Calculated properties

We ran r²SCAN+rVV10 on the reaction PH3(g) → PH2* + H* (dissociative adsorption; PH2 goes to the N atom and H to the In atom) at two bonded surface atoms (bare In and bare N) on unpassivated clean InN(10-10) surface (surface supercell of 1.61 nm²) (remark: this method missed its lab check on barriers) and found that its forward reaction barrier from the adsorbed state is 0.70 eV, its transition state energy with respect to the isolated reactants is -0.51 eV and its reverse barrier height E$_b$,rev is 1.72 eV.